Calculated properties

CH3C(CH2)(CH3)N adsorbed on the Mo (321) facet was studied in rev-vdW-DF2, where its nearest-neighbour C_ads–Mo_surf distance equals 2.26 angstrom, its nearest-neighbour H_ads–Mo_surf distance equals 2.07 angstrom, its nearest-neighbour N_ads–Mo_surf distance equals 2.09 angstrom, its d(C–H) in the adsorbate equals 1.14 angstrom, its maximum C–C bond distance in the adsorbate equals 1.56 angstrom and its d(C–N) in the adsorbate equals 1.50 angstrom. Within HSE06 on r²SCAN+rVV10 geometries, Ti-site co-substituted SrTiO3 perovskite (1 Y + 1 Nb, 4-f.u. cell) (relaxed to zero stress, lowest-energy configuration sampled, SG P1) (remark: not checked against measurements) is found to have a theoretical electronic band gap of 4.27 eV. Within LDA, antipolar orthorhombic (Pbca) ZrO2 with Lu on 3.12% of the cation sites and Ta on 3.12% of the cation sites (stress-free, one quasi-random Zr30LuTaO64 cell) (remark: not checked against measurements) is found to have a relative energy with respect to the ferroelectric Pca2_1 phase of -13.9 meV per formula unit. A C atom (in C14H17Ru; bonded to 3 H and C; 3.3 Å above the adsorbate-free surface's top heavy atom) of reacted Ru(EtCp)2 (split into C14H17Ru (on Ir) and H (on Ir)) on bare Ir(111) (coverage 0.98 per nm²) was studied in r²SCAN ΔSCF on r²SCAN+rVV10 geometries (remark: not checked against measurements; other products may be lower), where its core-level C 1s binding-energy shift (relative to C bonded to 3 H and C in gaseous Ru(EtCp)2, after adding the adsorbate-free surface's work function) equals -0.43 eV, its initial-state part of the C 1s shift (relative to C bonded to 3 H and C in gaseous Ru(EtCp)2, after adding the adsorbate-free surface's work function) equals 1.51 eV and its final-state (screening) part of the C 1s shift (relative to C bonded to 3 H and C in gaseous Ru(EtCp)2, after adding the adsorbate-free surface's work function) equals -1.94 eV. CH3I* → CH3* + I* on the Si-terminated C54-TiSi2(111) surface was studied in r²SCAN+rVV10//rev-vdW-DF2 (remark: not checked against measurements), where its ΔE_rxn (species adsorbed separately) equals -1.24 eV. gaseous Pt(C2H4)(CO) (name: carbonyl(ethylene)platinum) was studied in ωB97M-V//ωB97X-D3(BJ) (remark: not checked against measurements), where its AIE equals 8.00 eV. Within TASK, a near-interface N DB (backed by 2 Si) in the SiO2/Si3N4 stack (z = 6.6 Å into amorphous Si3N4, with z = 0 at interface 2) (remark: one site in one model; the glass itself may hold the carrier; the same calculation in HSE06 missed its lab check) is found to have an ε(+1/0) − E_VBM, a-Si3N4 of 0.24 eV and an ε(0/-1) − E_VBM, a-Si3N4 of 0.94 eV. Within HSE06-D3//r²SCAN+rVV10, clean monoclinic HfO2(-111) substrate after SiF4 adsorption (coverage 0.76 per nm², reacted: split into SiF3 (on Hf and O) and F (on Hf), 1 Si-F bond opened) (remark: not checked against measurements; other products may be lower) is found to have a ΔE_ads, reactive, from the gas phase (exothermic < 0) of -2.27 eV. gaseous MnCp2 (name: bis(cyclopentadienyl)manganese) was studied in ωB97M-V//ωB97X-D3(BJ) (remark: not checked against measurements; the double hybrid and the other functionals disagree; a ground state's spin is unsure), where its electron affinity E(optimized neutral) − E(optimized anion) equals 0.33 eV. Within rev-vdW-DF2, an ordered monolayer of the aminosilane C16H21NSi (O-H* + R-SiMe2(NMe2) → O-SiMe2R* + HNMe2, R = biphenyl-4-yl) on hydroxylated (0001) surface of α-Al2O3 with a bridging OH coverage of 15.3 per nm² (areal density 3.41 nm⁻², 2-molecule supercell) (remark: this kind of calculation missed its lab check; includes a rearrangement of the surface) is found to have a molecular layer thickness, taken as the vertical distance from the uncoated surface's top atom to the layer's top atom, H not counted of 11.3 angstrom. Fe on Si's site in β-Si3N4 in P63/m (charge -2, 4 unpaired electrons) was studied in HSE06 (remark: its small supercell probably lowers the symmetry), where its on-site force constant of Fe along the softest direction equals 11.5 eV/Å², its on-site force constant of Fe along the intermediate principal axis equals 16.4 eV/Å² and its on-site force constant of Fe along the stiffest direction equals 20.3 eV/Å². aniline adsorbed on amorphous SiO2 with 2.1 OSiMe3 and 2.1 OH per nm² (molecular adsorption, coverage 0.69 nm⁻²) was studied in rev-vdW-DF2//r²SCAN+rVV10 (remark: not checked against measurements; distant slab atoms move, so it may depend on the cell's size; one small patch, and a learned potential made the glass; the surface is metastable, as it has a lower form), where its adsorption energy E_ads (negative = exothermic) equals -0.72 eV. gaseous Sc(NH2) (name: amidoscandium) was studied in ωB97M-V//ωB97X-D3(BJ) (remark: not a one-electron transition, so may not be a spectrum's first strong band), where its cation relaxation energy (E_relaxed − E_neutral geometry) equals -0.01 eV. Within rev-vdW-DF2, MeC(NMe)2 adsorbed on the Al/Sc-terminated Al3Sc(111) surface (1.16 nm² cell, Me-amd: N,N'-dimethylacetamidinate) (remark: the surface itself rearranges; a forced packing, past saturation) is found to have an eΦ at an adsorbate coverage of 4.3 per nm² of 2.32 eV and a Bader net charge per adsorbed species (mean) at 4.3/nm² of -0.95 e. Within r2SCAN, a C dangling bond (backed by three Si) near the interface of SiO2 on the polar faces of 4H-SiC (model 3) (0.9 Å into the 4H-SiC from interface 2, the C face, (000-1), of 4H-SiC against SiO2) (remark: one site in one model; the same calculation in HSE06 failed its lab check) is found to have a trap energy E_T − E_V for the 0/-1 transition, with E_V of 4H-SiC of 1.58 eV. gaseous 1,3-C4F6 (name: hexafluoro-1,3-butadiene) was studied in B2GP-PLYP-D3(BJ)//ωB97X-D3(BJ), where its IE_v equals 10.02 eV and its AIE equals 9.04 eV. Within optB88-vdW//rev-vdW-DF2, the dissociation of SiCl3N(C(CH3)(NCH(CH3)2))(CH(CH3)2)* into SiCl2N(C(CH3)(NCH(CH3)2))(CH(CH3)2)* and Cl* on the Si-terminated CoSi2(111) surface (remark: the same calculation in rev-vdW-DF2 missed its lab check; a lower, chelated state may have been missed) is found to have an E_a from the adsorbed reactant of 1.20 eV. An isolated 0.31 nm thick (111) slab of nickel disilicide in #225 (atomic layers: 3, termination: Si on Ni (both faces), unrelaxed first interlayer spacing: 0.78 Å, temperature: 300 K, current direction: [10-1]) was studied in PBEsol on rescaled r²SCAN geometries (remark: not checked against measurements), where its ballistic conductance per width G/W at -0.2 eV relative to the Fermi level equals 3.01 G₀/nm, its ballistic conductance per width G/W at -0.1 eV relative to the Fermi level equals 3.74 G₀/nm, its ballistic conductance per width G/W at +0.1 eV relative to the Fermi level equals 4.38 G₀/nm and its ballistic conductance per width G/W at +0.2 eV relative to the Fermi level equals 4.51 G₀/nm. Ni/Si-terminated NiSi(111) with one Ni atom 1.7 Å below the surface replaced by H (axes b < a < c, H sits at the side of the vacancy, whose formation is included) was studied in r²SCAN+rVV10 on rescaled rev-vdW-DF2 geometries (remark: the same calculation in rev-vdW-DF2 missed its lab check on pure metals), where its substitution energy (H taken from gaseous ½ H2, Ni returned to ferromagnetic solid Ni) equals 1.86 eV and its energy change on moving the impurity to this site from an equivalent site 4.0 Å below the surface equals -0.65 eV. Within transition-state theory on HSE06-D3(BJ)//r²SCAN+rVV10, the reaction Ge2H6(g) → GeH3* + GeH3* (dissociative adsorption; GeH3 goes to the Si atom and GeH3 to the C atom) at the two atoms of one dimer (bare Si and bare C) on otherwise hydrogen-covered silicon (001)-(2×1) surface (surface supercell of 2.36 nm²) (remark: r2SCAN+rVV10 missed its lab check on barriers) is found to have a decadic logarithm of the rate per available site in 1/s, from the gas phase over the barrier, at 1 Torr and 400 °C of 2.2, a decadic logarithm of the rate per available site in 1/s, from the gas phase over the barrier, at 1 Torr and 600 °C of 2.1, a decadic logarithm of the rate per available site in 1/s, from the gas phase over the barrier, at 1 Torr and 800 °C of 2.1, a decadic logarithm of the rate per available site in 1/s, from the gas phase over the barrier, at 1 Torr and 1000 °C of 2.2, a log10(k/s⁻¹) from the adsorbed state at 400 °C of 8.7 and a log10(k/s⁻¹) from the adsorbed state at 600 °C of 9.5. Within RPBE//rev-vdW-DF2, the reaction Ti(C2H5)I3* → Ti(C2H4)I3* + H* on Al-terminated Al3Ti(110) (remark: further bonds break past the saddle) is found to have an E_a from the adsorbed reactant of 0.81 eV. A freestanding NW (wire axis ∥ [100], D = 0.55 nm) of AlPt in #198 (8-atom Al4Pt4 repeat unit, axial transport at 300 K) was studied in PBEsol on rescaled r²SCAN geometries (remark: not checked against measurements; partly reconstructed from the ideal cut), where its conductance in the ballistic limit equals 4.90 G₀, its G_ballistic/A equals 1.60 ×10¹⁵ S/m², its ballistic conductance per unit area relative to bulk equals 7.67 and its (σ/τ)/(σ/τ)_bulk at equal constant τ equals 13.6. Within transition-state theory on HSE06-D3(BJ)//r²SCAN+rVV10, the reaction Si-H* + SiCl4 → Si-SiCl3* + HCl (ligand exchange on a hydrogen-ended surface) on (111)-oriented silicon with H termination (1 H per surface Si) (simulation cell of area 1.15 nm²) (remark: not checked against measurements) is found to have a log10(k/s⁻¹) from the adsorbed state at 300 °C of -9.7 and a log10(k/s⁻¹) from the adsorbed state at 400 °C of -6.3. Within rev-vdW-DF2//r²SCAN+rVV10, the removal of one surface atom as AlO(g) on initially bare Al(110), after adsorbing 1.1 O per nm² (0.90 nm² cell) (remark: not checked against measurements; an upper bound) is found to have a removal energy at the easiest site found, with any ligands taken from the surface of 4.90 eV. Within r²SCAN+rVV10//rev-vdW-DF2, cyclo[CH(SiH2)CHCHCHCH] adsorbed on Si-terminated Mo5Si3(110) (remark: the same calculation in rev-vdW-DF2 missed its lab check) is found to have a formation energy referenced to gas-phase SiH4, CH4 and H2 of 4.54 eV. Within r2SCAN, Ta vacancy in amorphous Ta50N32O18 (avg. over sites) (remark: not checked against measurements; a learned potential made the glass; sites were chosen for an easy hop of the host's atom) is found to have a Ta–vacancy exchange barrier for a neighbouring Ta atom of 1.49 eV. Within PBEsol ΔSCF on r²SCAN+rVV10 geometries, a surface Ru atom (bonded to 6 Al and 4 Ru, and to Br of the adsorbate; 0.1 Å above the adsorbate-free surface's top heavy atom; one of 2 alike) beside adsorbed atomic Br on bare RuAl (110) substrate (adsorbed at an areal density of 1.00/nm²) (remark: its lab check passed, but had no case like this; its calibration, in a metal, may not carry over) is found to have a Ru 3d5/2 core-level binding energy (CLBE, Fermi-level reference, aligned to one measured peak) of 278.75 eV. Within ωB97M-V/SMD//B3LYP-D4, the aqueous cleavage of the Si-O bond of Si(CH3)2(OH)-OSi(OH)3 (a cluster model of a low-k organosilicate) by HF with H3O⁺ (3 further explicit waters, etchant at 1 mol/L, its parts already together, direct path with no adduct) (remark: this method missed its lab check; the change with temperature is unreliable; a lower path may exist) is found to have an activation free energy at 80 °C (largest rise from the reactants or any earlier minimum) of 88.3 kJ/mol and a common logarithm of the transition-state theory (TST) rate per bond per second with 1 molar pre-associated etchant at 80 °C of -0.2. Within PBEsol, a single Ru adatom on graphene (remark: the same calculation in r2SCAN+rVV10 missed its lab check on barriers) is found to have a lowest hopping diffusion barrier of 0.809 eV. the Ba3Zr2O7 member of the Ruddlesden-Popper homologous series ((001) film at 0% biaxial strain, space group Cmcm) was studied in PBEsol (remark: not checked against measurements; functionals give different space groups), where its theoretical electronic band gap equals 3.18 eV. the gas-phase dissociation Al(C5Me5)Me2 → Al(C5Me5)Me + CH3 was studied in ωB97M-V//ωB97X-D3(BJ) (remark: not checked against measurements), where its D_0 equals 3.39 eV. Within transition-state theory on rev-vdW-DF2//r²SCAN+rVV10, the reaction HfCp(NMe2)3 → C11H22HfN3* + H* (by C-H scission; HfCp(NMe2)3 = (cyclopentadienyl)tris(dimethylamido)hafnium) at a full inhibitor layer of benzaldehyde (bound by benzaldehyde → C7H5O* + ½ H2; 2.0 per nm²), less one molecule per cell, on clean W(110) surface (10 Pa gas pressure, 1.48 nm² cell) (remark: not checked against measurements; an unconfirmed saddle; with estimated vibrations) is found to have a log10 of the net rate per site in s⁻¹ at 150 °C, ignoring competing reactions of 4.1, a log10 of the net rate per site in s⁻¹ at 250 °C, ignoring competing reactions of 4.1 and a log10 of the net rate per site in s⁻¹ at 350 °C, ignoring competing reactions of 4.0.